Computed values

TlAgPu₂Cl₈ [P2/m, no. 10] was studied in r2SCAN+rVV10, where its electron effective mass along [010] equals 33 m0 and its effective mass of electrons at an angle of 9° to the crystallographic a axis equals 42 m0. Within DFT (r2SCAN), BaRe₂O₈·H₂O [P1̄, no. 2] is found to have a conduction-band effective mass at 23° from [110] of 13 m0, a conduction-band effective mass at 25° to the b direction of 19 m0 and an electron effective mass at 15° from the normal to the ab plane of 32 m0. Fr₄RhO₅ [I4, no. 79] was studied in DFT (r2SCAN), where its in-plane (ab) electron effective mass equals 11 m0. C₁₄H₁₅ClO₂ [P2₁, no. 4] was studied in r2SCAN+rVV10, where its electron effective mass along a equals 7.3 m0 and its electron effective mass along [010] equals 13 m0. Ti(AsO4)F [C2/c] was studied in DFT (r2SCAN), where its effective mass of electrons at an angle of 2° to the crystallographic c axis equals 2.2 m0, its electron effective mass along [010] equals 3.5 m0 and its me* at 2° from the (100) plane normal equals 4.1 m0. NbO(AsO₄) [Pna2₁, no. 33] was studied in DFT (r2SCAN), where its electron effective mass along c equals 0.39 m0 and its electron effective mass along [010] equals 29 m0. C₁₇H₁₄BrFO₂S [P1̄, no. 2] was studied in r2SCAN+rVV10, where its conduction-band effective mass at 7° from [111] equals 2.9 m0, its conduction-band effective mass at 18° from [11̄0] equals 4.0 m0 and its conduction-band effective mass at 6° from [111̄] equals 7.2 m0. Ba₂CaV₂O₈ [R3̄m, no. 166] was studied in DFT (r2SCAN), where its in-plane (ab) electron effective mass equals 2.6 m0 and its electron effective mass along c equals 2.1 m0. γ-magnesium hydride was studied in DFT (r2SCAN), where its electron effective mass along c equals 0.36 m0, its electron effective mass along a equals 0.56 m0 and its electron effective mass along [010] equals 0.93 m0. Within r2SCAN+rVV10, Ta3SeI3Br4 [P3m1] is found to have an in-plane (ab) electron effective mass of 4.7 m0 and an electron effective mass along c of 1.0 m0. Na₄FeH₆ [P4/mnc, no. 128] was studied in DFT (r2SCAN), where its in-plane (ab) electron effective mass equals 0.88 m0 and its electron effective mass along c equals 1.5 m0. C₁₈H₁₄N₄OS [P2₁, no. 4] was studied in r2SCAN+rVV10, where its electron effective mass along [010] equals 6.7 m0 and its me* at 19° from the (100) plane normal equals 25 m0. KTeOF₃ [P4₂/n, no. 86] was studied in DFT (r2SCAN), where its in-plane (ab) electron effective mass equals 1.3 m0 and its electron effective mass along c equals 1.3 m0. Within DFT (r2SCAN), Ba₃RhO₆ [C2/m, no. 12] is found to have a me* (⊥ bc) of 0.86 m0, an electron effective mass along c of 1.6 m0 and an electron effective mass along [010] of 1.8 m0. Within DFT (r2SCAN), BiSc₃S₆ [P2₁/m, no. 11] is found to have an electron effective mass along [010] of 0.53 m0, an effective mass of electrons at an angle of 2° to the crystallographic c axis of 2.2 m0 and a me* at 2° from the (100) plane normal of 12 m0. Within r2SCAN+rVV10, C₁₃H₁₀BrF₃N₂O₂ [P1̄, no. 2] is found to have a conduction-band effective mass 15° off the ac-plane normal of 3.9 m0, an effective mass of electrons at an angle of 16° to the crystallographic a axis of 6.3 m0 and an electron effective mass at 9° from the normal to the ab plane of 25 m0. KCoCdH6 [P312] was studied in DFT (r2SCAN), where its in-plane (ab) electron effective mass equals 1.5 m0 and its electron effective mass along c equals 1.0 m0. Within r2SCAN+rVV10, CoCd₄Po₅ [I4̄, no. 82] is found to have an in-plane (ab) electron effective mass of 0.083 m0 and an electron effective mass along c of 0.091 m0. Within DFT (r2SCAN), KMoO₂(AsO₄) [Pnma, no. 62] is found to have an electron effective mass along [010] of 1.4 m0, an electron effective mass along a of 6.2 m0 and an electron effective mass along c of 7.2 m0. CsInSnBr₄ [I4mm, no. 107] was studied in r2SCAN+rVV10, where its in-plane (ab) electron effective mass equals 0.19 m0 and its electron effective mass along c equals 15 m0. Within r2SCAN+rVV10, C₁₆H₁₀AuN₆NaS₆ [P2₁/c, no. 14] is found to have an effective mass of electrons at an angle of 10° to the crystallographic a axis of 4.4 m0, an electron effective mass at 10° from the normal to the ab plane of 21 m0 and an electron effective mass along [010] of 23 m0. Ba₂ZnCoO₂Te₂ [P3m1, no. 156] was studied in r2SCAN+rVV10, where its in-plane (ab) electron effective mass equals 3.4 m0. LiAgBa₂Br₆ [P2₁/c, no. 14] was studied in r2SCAN+rVV10, where its electron effective mass along [010] equals 0.41 m0, its me* at 11° from the (100) plane normal equals 0.42 m0 and its effective mass of electrons at an angle of 11° to the crystallographic c axis equals 0.48 m0. Within r2SCAN+rVV10, Sr₄BiSbBr₂ [P2/m, no. 10] is found to have an electron effective mass along [010] of 0.27 m0, an electron effective mass along c of 0.28 m0 and a me* (⊥ bc) of 0.34 m0.